Simulation summary

[HSE06 ΔSCF on r²SCAN+rVV10 geometries] 2×1-reconstructed Si(100) slab with both atoms of every dimer singly Cl-terminated, F atom (bonded to Si of the surface; one of 3 alike) of reacted ClF3 (split into Cl (on Si) and 3 × F (on Si)), adsorption density 0.85 nm⁻² (remark: other products may be lower): F 1s core-electron binding energy (CEBE) from the adsorbate-free substrate's vacuum level on a scale anchored to one measured line = 691.72 eV
[optB88-vdW//rev-vdW-DF2] decomposition of adsorbed RuO(hfac) to adsorbed RuO and adsorbed hfac on Ru(0001), hfac: hexafluoroacetylacetonate (remark: the same calculation in rev-vdW-DF2 missed its lab check): Ea from the adsorbed reactant = 0.69 eV
[DD-RSH-CAM] ScAl7N8 (Cm), interstitial Ru, an ordered alloy (remark: a lower state may be missing; this method missed its lab check): lowest thermodynamically stable charge state = -2 e
[ωB97M-V/SMD//B3LYP-D4] cleavage of the Si–O bond in Si(OH)₂F-OH by aqueous HF₂⁻, 3 extra explicit H2O, [etchant] = 1 M, associative pathway (remark: this method missed its lab check): product-complex free energy at 25 °C, referenced to the free reactants = -17.5 kJ/mol
[rev-vdW-DF2] SiHCl₂ adsorbed on Si-terminated t-MoSi₂(112) (remark: some starts fell apart, so it may be short-lived): shortest bond from adsorbate Si to surface Si = 2.34 Å, Cl–Si bond length in the adsorbate = 2.08 Å, Si–H bond length in the adsorbate = 1.49 Å
[optB88-vdW//rev-vdW-DF2] *SiCl₂I₂ → *SiClI₂ + *Cl on C54-TiSi₂(111) (Si-terminated) (remark: not checked against measurements): ΔE of reaction with adsorbates at infinite separation = -0.85 eV
[r²SCAN with HSE06 band edges] zincblende AlP, N in an interstitial position (Nᵢ), growth conditions chosen to minimise the dopant's formation energy, N chemical potential -1.76 eV referenced to the element (remark: a lower state may be missing; the defect may not keep this charge in a larger cell; an unsure finite-size correction; not checked against measurements): E_f(q = +3, EF = E_VBM) = 3.18 eV
[HISS] stack of pseudomorphic Si0.75Ge0.25 on Si(001), interface #2 (remark: not checked against measurements): conduction band offset (CBM of Si less that of Si0.75Ge0.25) = -0.04 eV
[r²SCAN+rVV10] single Nb adatom on free-standing monolayer h-BN containing a B monovacancy with its 3 edge atoms substituted by O (remark: this method missed its lab check): binding energy at the most stable site, relative to the free atom (positive = bound) = 1.15 eV, transition-state energy for penetration relative to the free atom = 0.63 eV, most favourable site energy per Nb atom relative to bulk Nb = 5.61 eV, energy of the penetration transition state referenced to bulk Nb = 7.40 eV, ΔE at the most stable site, relative to an adatom on the defect-free sheet = -0.22 eV, energy relative to an adatom on the pristine sheet at the transition state for passing through = 1.56 eV
[transition-state theory on rev-vdW-DF2//r²SCAN+rVV10] clean TiN(100), reaction [C4H10O3P]* + Mo(cht)(CO)3 → [C4H10O3P]Mo(cht)(CO)2* + CO (Mo(cht)(CO)3 = tricarbonyl(cycloheptatriene)molybdenum) at a full inhibitor layer of butylphosphonic acid (bound by BuPO3H2 → PC4H10O3* + ½ H2; 5.6 per nm²), less one molecule per cell,, 1.78 nm² slab cell, gas phase at 10 Pa (remark: not checked against measurements; a higher saddle may lie on the way; a spectator ligand has slipped on or left its metal; its electronic state is in doubt; with estimated vibrations): activation energy for reaction out of the adsorbed state from the Arrhenius equation at 250 °C = 3.74 eV, common logarithm of the forward reaction rate coefficient (per second, from the adsorbed state) at 250 °C = -25.2
[transition-state theory on rev-vdW-DF2//r²SCAN+rVV10] clean Cu(111), reaction HfCp2Cl2 → Hf(C5H5)2Cl* + Cl* (HfCp2Cl2 = dichlorobis(cyclopentadienyl)hafnium) at a full inhibitor layer of aniline (bound by aniline → C6H6N* + ½ H2; 5.4 per nm²), less one molecule per cell,, 1.48 nm² slab cell, gas phase at 10 Pa (remark: not checked against measurements; a product has no bond to the surface, and might desorb; a surface atom is drawn up, over an unknown barrier; from a constrained structure, not a true saddle; the product can fall back, so it assumes a further step that takes 1 s; with estimated vibrations): log10 of the site-normalised net rate (s⁻¹) at 150 °C, parallel reactions not considered = -34.0, log10 of the site-normalised net rate (s⁻¹) at 250 °C, parallel reactions not considered = -30.0, log10 of the site-normalised net rate (s⁻¹) at 350 °C, parallel reactions not considered = -27.3
[scalar-relativistic ωB97M-V] an isolated pair of neutral He and Cd atoms, lowest electronic state found, classical scattering by the repulsive part of the potential, by centre-of-mass energy (remark: not checked against measurements): diffusion cross section at 100 eV = 1.68 Å², diffusion cross section at 300 eV = 0.831 Å², diffusion cross section at 1000 eV = 0.347 Å², diffusion cross section at 3000 eV = 0.127 Å²